When Sr2AlVO6 (strontium aluminum vanadium oxide) (No. 225) (temperature: 300, grain: 20) is calculated with HSE, the lattice thermal conductivity in its best direction at 300 K by the Boltzmann equation in HSE06 is 7.12 W/(m K), the mean lattice thermal conductivity with one isotope of each element at 300 K by the Boltzmann equation in HSE06 is 7.13 W/(m K), the share of the heat-carrying phonons' scattering that is by four-phonon collisions at 300 K by the Boltzmann equation in HSE06 is 8.8 %, the free path beyond which half of the heat is carried at 300 K by the Boltzmann equation in HSE06 is 15.6 nm, the lattice thermal conductivity along a at 300 K by the Boltzmann equation in HSE06 is 7.12 W/(m K) and the lattice thermal conductivity along b at 300 K by the Boltzmann equation in HSE06 is 7.12 W/(m K).
When ScWO4 (scandium tungsten oxide) (No. 12) (temperature: 300) is calculated with HSE, the lattice thermal conductivity in its best direction at 300 K by the Boltzmann equation in HSE06 is 22.77 W/(m K), the mean lattice thermal conductivity with one isotope of each element at 300 K by the Boltzmann equation in HSE06 is 14.55 W/(m K), the share of the heat-carrying phonons' scattering that is by four-phonon collisions at 300 K by the Boltzmann equation in HSE06 is 4.1 %, the free path beyond which half of the heat is carried at 300 K by the Boltzmann equation in HSE06 is 33.6 nm, the lattice thermal conductivity along a at 300 K by the Boltzmann equation in HSE06 is 9.85 W/(m K) and the lattice thermal conductivity along b at 300 K by the Boltzmann equation in HSE06 is 22.77 W/(m K).
When ilmenite-type MgGeO3 (temperature: 300) is calculated with HSE, the lattice thermal conductivity in its best direction at 300 K by the Boltzmann equation in HSE06 is 17.48 W/(m K), the mean lattice thermal conductivity with one isotope of each element at 300 K by the Boltzmann equation in HSE06 is 16.71 W/(m K), the share of the heat-carrying phonons' scattering that is by four-phonon collisions at 300 K by the Boltzmann equation in HSE06 is 3.3 %, the free path beyond which half of the heat is carried at 300 K by the Boltzmann equation in HSE06 is 62.6 nm, the lattice thermal conductivity along a at 300 K by the Boltzmann equation in HSE06 is 17.48 W/(m K) and the lattice thermal conductivity along b at 300 K by the Boltzmann equation in HSE06 is 17.48 W/(m K).
We ran HSE on CuBe2AlSe4 (copper beryllium aluminum selenide) (No. 82) (temperature: 300) and found that its lattice thermal conductivity in its best direction at 300 K by the Boltzmann equation in HSE06 is 15.02 W/(m K), its mean lattice thermal conductivity with one isotope of each element at 300 K by the Boltzmann equation in HSE06 is 15.33 W/(m K), its share of the heat-carrying phonons' scattering that is by four-phonon collisions at 300 K by the Boltzmann equation in HSE06 is 9.2 %, its free path beyond which half of the heat is carried at 300 K by the Boltzmann equation in HSE06 is 260.1 nm, its lattice thermal conductivity along a at 300 K by the Boltzmann equation in HSE06 is 15.02 W/(m K) and its lattice thermal conductivity along b at 300 K by the Boltzmann equation in HSE06 is 15.02 W/(m K).